Relaxed structures from a DFT study of the gas-phase protolysis Cu(P(CH3)3)(acac) + CH3OH → Cu(P(CH3)3)(CH3O) + Hacac; Hacac: acetylacetone (enol), acac: acetylacetonate

They can include metastable forms and fragments. Learned potentials proposed many of the starting structures.

The reactants' complex (9 C, 1 Cu, 20 H, 3 O and 1 P atoms, singlet), relaxed in ωB97X-D3(BJ):
34
pbc="F F F"
Cu -0.275 0.272 -0.999
C 2.944 1.995 -3.193
H 2.855 1.365 -4.092
H 4.006 2.163 -2.968
H 2.462 2.958 -3.422
C 2.195 1.332 -2.054
O 0.969 1.115 -2.268
C 2.911 1.018 -0.873
H 3.972 1.272 -0.854
C 2.378 0.411 0.275
C 3.287 0.143 1.457
H 3.282 -0.937 1.674
H 4.32 0.473 1.285
H 2.884 0.657 2.344
O 1.166 0.053 0.425
C -2.434 -2.164 -0.209
H -3.48 -2.45 -0.018
H -1.832 -2.333 0.696
H -2.032 -2.78 -1.026
P -2.304 -0.404 -0.649
C -3.514 -0.227 -2.001
H -3.161 -0.783 -2.882
H -3.598 0.833 -2.28
H -4.505 -0.605 -1.706
C -3.128 0.416 0.75
H -2.519 0.236 1.648
H -4.143 0.018 0.903
H -3.185 1.499 0.566
C 0.086 -0.962 3.598
H -0.64 -1.369 4.319
H 1.026 -1.537 3.701
H 0.294 0.089 3.88
O -0.468 -1.069 2.305
H 0.181 -0.697 1.671
